Computed values

formula & symmetry & system & functional & remark & ΔE$_{sub}$ [eV] \\
\hline
La$_8$Ge$_5$Bi & I$\bar{4}$, tetragonal & Si-for-Ge substitution (site 1 of 2), substitution level 1/10 & LDA & doubtful: it includes the strain energy of another functional's geometry & 0.4 \\
Ga$_2$Al$_4$N$_3$As$_3$ & P3m1, trigonal & Hg-for-Al substitution (next to 4 As), substitution level 1/12 & r2SCAN & - & 1.9 \\
HfAuIn & P$\bar{6}$m2, hexagonal & Ni-for-Au substitution, substitution level 1/12 & HSE06 & doubtful: it includes the strain energy of another functional's geometry & 0.3 \\
W$_2$MoS$_6$ & P1, triclinic & As-for-S substitution (site 5 of 6), substitution level 1/24 & r2SCAN+D3(BJ) & - & 2.0 \\
CuInTe2 & Pmn21 & Cd substituting for Cu, 1 in 8 & PBEsol & doubtful & 0.0 \\
La$_2$Ir$_3$AgSb$_4$ & P$\bar{4}$m2, tetragonal & In-for-Ir substitution (4-fold site), substitution level 1/12 & PBEsol & doubtful & 0.0 \\
ordered TiIn$_{0.5}$Al$_{0.5}$ & P4/mmm, tetragonal & Mo-for-Ti substitution, substitution level 1/16 & PBEsol & - & 0.7 \\
Mo3S5Se & P3m1 & Bi substituting for Mo (site 2 of 3), 1 in 12 & r2SCAN+rVV10 & - & 6.5 \\